Simulation summary

In-Ga-O in the amorphous phase (In:Ga at. ratio 1:2), hydroxyl's O at interstitial H (charge -1; with two electrons trapped on metals)
functional: LAK ΔSCF on r²SCAN geometries
remark: a learned potential made the glass; some sites may ionize in a larger cell; some sites aren't minima in HSE06; most sites include a lasting rearrangement of the glass; most sites are probably less stable than at charge +1
1σ scatter in ΔEB(O 1s) over 33 sites: 0.45 eV

bare Al(111), C atom (in C12H10Co2O6; bonded to H, C and 2 Co) of reacted dicobalt hexacarbonyl tert-butylacetylene (rearranged), coverage 0.91 per nm²
functional: r²SCAN ΔSCF on r²SCAN+rVV10 geometries
remark: not checked against measurements; other products may be lower
initial-state part of the C 1s shift (relative to C bonded to H, C and 2 Co in gaseous CCTBA, after adding the adsorbate-free surface's work function): -0.23 eV

alpha-Al2O3 [R-3c], Cr on Al's site, charge +1, spin 1, about C1 symmetry
functional: PBEsol on HSE06 geometries
total aluminum spin population: 0.03 electrons
total chromium spin population: 1.88 electrons
total oxygen spin population: 0.09 electrons

bare Pt(111), surface Pt atom (bonded to 9 Pt, and to 2 C of the adsorbate; 0.1 Å above the adsorbate-free surface's top heavy atom; one of 2 alike) beside intact adsorbed pyridine, coverage 0.94 per nm²
functional: r²SCAN on r²SCAN+rVV10 geometries
Bader effective charge of platinum in the ground state: 0.04 e
final-state partial charge on Pt from Bader analysis, including the charge of the core hole: 0.09 e

F-Ge(110) surface with each top Ge atom singly terminated, etch step (*Ge)GeF3 + H2O(g) → *GeH + GeF3(OH)(g) (H2O breaking the last Ge-Ge back bond; once the site has reacted with 2 F2), 1.36 nm² cell
functional: HSE06-D3(BJ)//r²SCAN+rVV10
remark: r2SCAN+rVV10 missed its lab check on barriers; a higher saddle may lie on the way; may include the relief of strain in an etched pit; other bonds change too; the saddle covers only a later part of the step; the saddle covers only part of the step
reverse barrier from the adsorbed products: 1.05 eV

homogeneous gas reaction Si(OCH3)4 + NH2 → Si(OCH2)(OCH3)3 + NH3 (abstraction route)
functional: transition-state theory with Eckart tunneling on PW6B95-D3(BJ)//ωB97X-D3(BJ)
log₁₀ of the second-order rate constant (cm³ molecule⁻¹ s⁻¹) in the infinite-pressure limit at 100 °C: -15.1
log₁₀ of the second-order rate constant (cm³ molecule⁻¹ s⁻¹) in the infinite-pressure limit at 200 °C: -14.7
log₁₀ of the second-order rate constant (cm³ molecule⁻¹ s⁻¹) in the infinite-pressure limit at 300 °C: -14.4
log₁₀ of the second-order rate constant (cm³ molecule⁻¹ s⁻¹) in the infinite-pressure limit at 400 °C: -14.2

SiH3N(CH3)2* dissociation to N(CH3)2* and SiH3* on the Si-terminated Mo3Si(110) surface at a precoverage of 16.3 O nm⁻², 1.35 nm² cell
functional: RPBE//rev-vdW-DF2
remark: the barrier may be too high, as the path starts above the reactants' lowest state; the surface itself rearranges; counts from the reactant's rearranged layer; the top may be too high, as its layer is in a higher form than the reactant's; the search may have missed a lower arrangement of the layer; may include a further rebuilding of the surface; it binds differently on the clean surface
change in apparent activation energy relative to the clean surface, both measured from the gas phase: 1.42 eV

amorphous mixed oxide of indium, gallium and zinc in the atomic proportions 5:1:6, O atom (bonded to 2 In and 2 Zn; 3.49 Å from the defect) at an O vacancy (charge +2; the missing O was bonded to 1 In, 1 Ga and 2 Zn; nearest metals Zn at 1.9 Å, Zn at 2.2 Å, Ga at 2.4 Å, In at 2.6 Å and Zn at 3.1 Å)
functional: LAK on r²SCAN geometries
remark: such values missed their lab check; a learned potential made the glass
nuclear quadrupole coupling constant C_Q of ¹⁷O: 1.95 MHz

amorphous In-Ga-Zn oxide (In:Ga:Zn = 5:1:3), O atom (bonded to 4 In; 3.23 Å from the defect) at interstitial H (charge +1; as a hydroxyl; nearest metals In at 2.5 Å, Ga at 2.5 Å, Zn at 2.9 Å, In at 2.9 Å and In at 3.1 Å)
functional: HSE06 on r²SCAN geometries
remark: such values missed their lab check; a learned potential made the glass; includes a lasting rearrangement of the glass
nuclear quadrupole coupling constant C_Q of ¹⁷O: 3.12 MHz

antiparallel bilayer of GaSe-type AlSe with its upper layer shifted 1/6 of the cell's long diagonal from AbbA AccA stacking, sites lettered from the bottom, anions in capitals, AbbA BaaB is at 1/3
functional: r²SCAN+rVV10
remark: not checked against measurements
ΔE relative to AbbA BaaB stacking: 36.52 meV per unit cell
interlayer gap Δz between the interfacial atomic planes: 3.699 Å

Ti(0001) (clean surface), ordered monolayer of the amine C12H27N (R-NH2 → RNH2*, R = dodecyl), 3.85 molecules per nm², 2 per cell
functional: r²SCAN+rVV10 on rev-vdW-DF2 geometries
remark: not checked against measurements; r2SCAN+rVV10's magnetism here may be an artefact; without spin, though the layer may be magnetic
monolayer formation energy per molecule from the uncoated substrate and the vapor (negative values favorable): -2.23 eV

solid W(iPr-amd)(C5Me5)(C3H9NSi) (C3H9NSi has SMILES C[Si](C)(C)[N-2]), molecular crystal, space group P21/c, 8 formula units per primitive cell
functional: rev-vdW-DF2
density: 1.528 g/cm3
cell edge length parallel to the unique axis: 17.109 Å

hydroxylated m-ZrO2(001) with 7.5 bridging OH/nm², loss peak (mostly the bend of OH bonded to two Zr) in the infrared difference spectrum (after less before, reacting groups only, field normal to the surface, 20 cm-1 line width) of the step O-H* + MoO2Cl2 → O-MoO2Cl* + HCl, 1.1 nm² cell
functional: r²SCAN+rVV10
remark: not checked against measurements; the product may have lower forms
loss of infrared intensity per cell, expressed as that of a single line of equal height: 5.5 km/mol

the aqueous equilibrium [VO(C2H5NO2)(OH)2(H2O)2]⁺ + C2H5NO2 ⇌ [VO2(C2H5NO2)2(H2O)]⁺ + 2 H2O, ligand, in any protonation state: glycinate
functional: PBE0-D3(BJ)/SMD//B3LYP-D4 with 12 explicit outer waters
remark: not checked against measurements, and ωB97M-V/SMD's mean absolute error on binding constants is 2.5 log units
log K value for the reaction at 25 °C: 3.6

amorphous In2O3, O atom (bonded to 4 In; 3.85 Å from the defect) at interstitial H (charge +1; as a hydroxyl; nearest metals In at 2.5 Å, In at 2.6 Å, In at 2.7 Å, In at 2.8 Å and In at 3.0 Å)
functional: r2SCAN
remark: such values missed their lab check; a learned potential made the glass; the sign means little, as η is near 1
nuclear quadrupole coupling constant C_Q of ¹⁷O: -1.58 MHz
asymmetry ηQ of the quadrupole coupling tensor: 0.98

In-Zn-O in the amorphous phase (In:Zn at. ratio 2:1), H atom (of a hydroxyl; nearest O at 0.981 and 2.53 Å; its O has Zn at 2.08 Å (which has 5 O), In at 2.17 Å (6 O), In at 2.32 Å (6 O)) at interstitial H (charge -1; as a hydroxyl; nearest metals In at 2.2 Å, In at 2.5 Å, Zn at 2.5 Å, In at 2.9 Å and Zn at 3.2 Å)
functional: HSE06 on r²SCAN geometries
remark: such values missed their lab check, which had only other elements; a learned potential made the glass; it may ionize in a larger cell; metals trap two of the electrons, and in HSE06 such forms are almost never as stable as charge +1
nuclear quadrupole coupling constant C_Q of ²H: 0.263 MHz
asymmetry ηQ of the quadrupole coupling tensor: 0.07

O dangling bond with one Si back-bond near the SiO2/Si(001) interface (model 3), 5.3 Å into the amorphous SiO2 from interface 1, total charge 0, reaction: O-H + H′2 → O-H′ + HH′
functional: r2SCAN
remark: one path at one site in one model; the products have a lower arrangement; the same calculation in HSE06 missed its lab check
final-state energy minus the summed energies of the separate neutral passivated site and gas-phase H2 molecule: 0.06 eV

substitutional carbon (C_O) with additional hydrogen near the a-HfO2/a-InGaZnO4 heterointerface, 3.1 Å into the amorphous InGaZnO4 from interface 1
functional: r2SCAN
remark: one site in one model; one charge is only metastable; the glass itself may hold the carrier; the passivant doesn't stay bonded at the defect; includes a wider rearrangement of the stack; its depth differs with its charge; the same calculation in HSE06 missed its lab check
ε(+4/+3) − E_VBM, a-InGaZnO4: 1.62 eV
ε(+3/-1) − E_VBM, a-InGaZnO4: 2.22 eV

initially bare Rh(100), after adsorbing 13.9 Cl per nm², 1.15 nm² cell
functional: r²SCAN+rVV10
remark: a rebuilt layer, which a real surface needn't reach; its electronic state is in doubt; r2SCAN+rVV10's magnetism here may be an artefact
mean Bader charge on the unmodified surface, lifted Rh bonded to 6 added Cl: -0.04 e
mean Bader charge after the modification, lifted surface Rh bonded to 6 Cl of the added atoms: 0.97 e

tantalum disilicide [P6_222], Sb replacing Ta
functional: optB86b-vdW on r²SCAN geometries
remark: not checked against measurements
heat of solution of antimony (references: bulk Sb and bulk Ta): 5.71 eV

4H-SiC [P63mc], vacancy of Si next to interstitial F, on the quasi-cubic site of Si, net spin 1 μB at charge -2 and 0 μB at charge -3
functional: DD-r²SCAN
(-3/-2) CTL above the VBM: 3.12 eV
(-3/-2) CTL below the CBM: 0.38 eV

In-Ga-O in the amorphous phase (In:Ga at. ratio 1:5), O atom (of a hydroxyl; neighbours Ga at 2.02 Å (which has 5 O), Ga at 2.15 Å (5 O), In at 2.32 Å (6 O); H at 0.991 Å; 0.99 Å from the defect) at interstitial H (charge +1; as a hydroxyl; nearest metals Ga at 2.5 Å, Ga at 2.6 Å, In at 2.8 Å, Ga at 2.8 Å and Ga at 2.8 Å)
functional: LAK ΔSCF on r²SCAN geometries
remark: a learned potential made the glass; includes a lasting rearrangement of the glass; without the cell's charged background, about 0.2 eV higher per unit of positive charge
O 1s BE shift vs. mean O BE of the defect-free film: 1.43 eV

B solute at a Σ7 (111) twist boundary in fcc Cu, one solute atom per 1.16 nm²
functional: PBEsol
remark: the same calculation in r2SCAN missed its lab check
E_seg at the most stable segregation site, relative to an interstitial site in bulk Cu (negative if bound): -0.61 eV

OsAl intermetallic [Pm-3m], vacancy-assisted Sn migration, on Os's site, paired with a vacancy of Os
functional: RPBE on r²SCAN geometries
remark: not checked against measurements
solute–vacancy binding energy (positive = attractive): 0.24 eV